Calculations on Au₆PtAg (space group I4/mmm) (+2.25% biaxial strain in the (110) plane) with LDA (remark: doubtful) yield a density of electronic states g(E) within roughly 0.2 eV on either side of the Fermi level of 0.318 states/eV per atom.
Calculations on GaPd₂Co₂Sb (space group P6̄m2) with r²SCAN yield a density of electronic states g(E) within roughly 0.2 eV on either side of the Fermi level of 0.732 states/eV per atom.